Computed values

adsorbed CH₃OH on Ru(101̄5) with preadsorbed CO at 8.9 per nm², 1.35 nm² surface supercell / rev-vdW-DF2 (remark: this method missed its lab check on clean surfaces; the search may have missed a lower arrangement of the layer) / energy of adsorption (negative = exothermic) -0.96 eV / adsorption energy difference from the bare surface (positive if weaker) 0.06 eV
interstitially incorporated Ca in amorphous Ta₃N₅, q = +2 e, averaged over the simulation cells / r2SCAN+rVV10 on r2SCAN geometries (remark: not checked against measurements; a learned potential made the glass; a lower path may be missing) / energy barrier to migrate 10 Å from the most stable site 5.15 eV
amorphous In-Ga-Zn oxide (In:Ga:Zn = 3:2:1), O atom (bonded to 1 In and 2 Ga; to 1 In, 1 Ga and 1 Zn without the defect; 3.60 Å from the defect) at an O vacancy with one H 3.5 Å away (charge -1; as H on metal; the missing O was bonded to 1 Ga and 3 Zn; the metals nearest to the vacant site are Zn at 1.5 Å, Ga at 1.7 Å, Zn at 2.0 Å, In at 3.3 Å and Ga at 3.5 Å) / LAK on r2SCAN geometries (remark: such values missed their lab check; a learned potential made the glass; metals trap two of the electrons, and in HSE06 such forms are almost never as stable as charge +1) / electric quadrupole coupling constant C_Q of the O-17 nucleus 4.43 MHz
unsupported 8-cation-layer (101) slab cleaved from ferroelectric o-ZrO₂ (Pca21), polar axis ∥ c, biaxial strain ε = +3%, 1 × (OH⁻ on the +P face, H⁺ on the −P face) added per 39 Å² surface cell / r2SCAN+rVV10 (remark: not checked against measurements; the bare film is only metastable) / energy of reaction of the pristine film with H₂O, per charge pair formed on its faces (negative if exothermic) -2.421 eV
α-cristobalite SiO₂(101) surface with 4.9 single silanol groups per nm², Si atom (in C3H9O4Si; bonded to 2 O and C, and to O of the surface) of the adsorbed product of the step O-SiHMe(OEt)* + O3 → O-SiMe(OEt)(OOOH)* (earlier: SiHMe(OEt)2 binds at O-H and loses OEt as EtOH), adsorbed at an areal density of 0.61/nm² / PBEsol ΔSCF on r2SCAN+rVV10 geometries (remark: not checked against measurements; the product may have lower forms) / core-level Si 2p3/2 binding-energy shift (relative to Si bonded to H, 2 O and C in gaseous SiHMe(OEt)2) 1.07 eV
aqueous-phase reaction between H₂O₂ and Ge(OH)₂(GeH₃)(OGeH₃) forming Ge(OH)₂(OOH)(GeH₃) and GeH₃(OH), pure water as a continuum only, non-dissociated solutes at 1 mol/L / DLPNO-CCSD(T)/CBS//B3LYP-D4 plus ωB97M-V/SMD solvation (remark: checked against only a few measurements) / G(products) − G(reactants) at 25 °C 9.6 kJ/mol
Si (elemental silicon), substitutional Au paired with interstitial Na, charge -1, spin 1/2, about C1 symmetry, nucleus: Si with 4 Si at 2.36 to 2.37 Å, 3.84 Å from the atom with the most spin / r2SCAN on HSE06 geometries / local spin population from Voronoi analysis 0.033 electrons
amorphous Ga2O3, O atom (bonded to 3 Ga; 3.01 Å from the defect) (the higher in shift of 2 such) at an O vacancy holding one H (charge -1; as H on metal; the missing O was bonded to 3 Ga; nearest metals Ga at 1.7 Å, Ga at 1.7 Å, Ga at 2.0 Å, Ga at 3.3 Å and Ga at 3.3 Å) / r2SCAN (remark: not checked against measurements; a learned potential made the glass; metals trap two of the electrons; without the cell's charged background, about 0.2 eV higher per unit of positive charge; with the core hole its sign may differ) / initial-state O 1s binding energy relative to the average for oxygen in the defect-free film -0.31 eV / initial-state oxygen 1s core-electron binding energy minus that of the same atom without the defect -0.39 eV
NiGa in Pm3̄m, (100) slab, stepped cleavage, 17.3 Å slab model with lateral cell dimensions of 4.07 × 4.07 Å / r2SCAN (remark: r2SCAN probably overstates the clean faces' magnetism) / workfunction 4.17 eV
near-interface C dangling bond with three Si neighbours in SiO₂ on the polar 4H-SiC surfaces, 0.8 Å into the 4H-SiC from interface 2, the C face, (000-1), of 4H-SiC against SiO2, total charge 0, reaction: C-H → bare C + H on a nearby anion / r2SCAN (remark: one path at one site in one model; the products have a lower arrangement; only H's modes are counted; the same calculation in HSE06 missed its lab check) / change in forward barrier height due to zero-point energy, for hydrogen -0.024 eV / ZPE correction to the forward barrier (D) -0.017 eV / ZPE(transition state) − ZPE(final state) for hydrogen -0.024 eV / ZPE(transition state) − ZPE(final state) for deuterium -0.017 eV / zero-point vibrational energy (ZPVE) correction to the energy of reaction, with H 0.001 eV / ZPE correction to the reaction energy (D) 0.000 eV
single W adatom on Al(111) with both in-plane lattice constants reduced by 1.5% / RPBE (remark: not checked against measurements; the adatom is metastable, as it's lower once it enters or rearranges the surface) / surface migration energy by the hopping mechanism, easiest direction 0.090 eV / activation energy for adatom exchange with a surface atom 0.475 eV
(0001) face of hexagonal-phase La₂O₃ after hydroxylation, with OH at an areal density of 10.0 nm⁻², C atom (in C3H7AlO; bonded to 3 H and C; one of 2 alike) of the adsorbed product of the step O-H* + O-AlMe(OiPr)* → (O)2Al(OiPr)* + CH4 (earlier: AlMe2(OiPr) monomer binds at O-H and loses Me as CH4), adsorbed at an areal density of 0.83/nm² / r2SCAN on r2SCAN+rVV10 geometries (remark: one of several forms of this termination; the surface is metastable, as it has a lower form; the product may have lower forms; a little less sure, as it converged slowly) / net Bader charge of the core-ionized carbon atom, core-hole charge included -1.07 e / Bader electrons gained by the adsorbate upon core-hole creation (overestimates the charge transfer) 0.08